DFT results

Task: estimate the BEEF-vdW result for Sr2Zn3InAl4 (space group P-4m2, #115).
Answer: mean density of states in a window of roughly ±0.4 eV centred on E_F 0.330 states/eV per atom